Simulation summary

## As2SSe2 (R-3m), sheet, 2 layers
HSEsol results
VBM depth below vacuum: 5.56 eV

## Ag2 Se4 W1 (I-42m, no. 121), two-dimensional structure, 1L
DFT-LDA results
VBM depth below vacuum: 5.36 eV

## Cd1 Hg1 S2(110) slab (I-42d, no. 122), 6.2 Å thick
DFT (r2SCAN) results
remark: doubtful: this method may have relaxed the cell to another structure than the given one
VBM depth below vacuum: 5.99 eV

## Cl1 Na1 O2(100) slab (C2/c, no. 15), 11.6 Å thick
DFT (PBEsol) results
VBM depth below vacuum: 5.24 eV

## Br6 Cs2 Na1 Ti1, (110)-oriented film, with a thickness of about 8 Å
DFT (PBEsol) results
VBM depth below vacuum: 4.00 eV

## Cs2 Hg2 Sn1 Te4(100) slab (C2/m, no. 12), 8.1 Å thick
HISS+SOC results
VBM depth below vacuum: 4.94 eV

## Ge1 In1 S3, Te$_{\mathrm{S}}$ in a sheet, 16.7% Te doping
HISS results
remark: doubtful
VBM depth below vacuum: 6.91 eV

## Ba1 I1 O6 Rh1(11-20) slab (P312, no. 149), 7.9 Å thick
hybrid DFT (HSE06) results
VBM depth below vacuum: 6.40 eV